Formula, System, Functional, Remark, Distance from Bi to its nearest neighbor [Å]
Bi dissolved interstitially in amorphous silicon nitride SiN:H with 20% H, "charge state q = -1, lowest-energy site per supercell, averaged over supercells", r²SCAN, this method missed its lab check; the glass is a bond-switching model; the guest binds to a flaw of the glass in some cells, 2.37